Q: What does transition-state theory on ωB97M-V//r²SCAN+rVV10 with a CCSD(T) cluster correction give for the reaction O-SiMe2(NMe2)* + N2H4 → O-SiMe2(NHNH2)* + HNMe2 (co-reactant's ligand exchange; following O-H* + SiMe2(NMe2)2 → O-SiMe2(NMe2)* + HNMe2; the grafted Si is bonded to one O of the surface) on α-cristobalite SiO2(101) with 4.9 single silanols per nm² (1.63 nm² cell) (remark: r2SCAN+rVV10 missed its lab check on barriers; a higher saddle may lie on the way)?
A: The log10 of the surface reaction rate constant in s⁻¹, starting from the adsorbed state, at 100 °C is -3.9, the log10 of the surface reaction rate constant in s⁻¹, starting from the adsorbed state, at 200 °C is -0.5, the log10 of the surface reaction rate constant in s⁻¹, starting from the adsorbed state, at 300 °C is 1.7 and the log10 of the surface reaction rate constant in s⁻¹, starting from the adsorbed state, at 400 °C is 3.3.